Computed values

Task: estimate the PBE+U result for F6 Fe1 K1 Ti1 (No. 74).
Answer: length of lattice vector a 7.258 Å, unit-cell parameter b 7.685 Å and c 10.71 Å

Task: estimate the PBEsol result for trigonal Se.
Answer: density ρ 5.451 g cm⁻³, average distance from each atom to its closest neighbor 2.442 Å, length of lattice vector a 4.031 Å, c 5.128 Å and avg. NN distance at the Se site (6 neighbors) 2.926 Å
As measured, it has a density of 4.79 g/cm³ (metallic, 298 K) and a = 4.366, c = 4.954 Å (γ, A8, 298 K).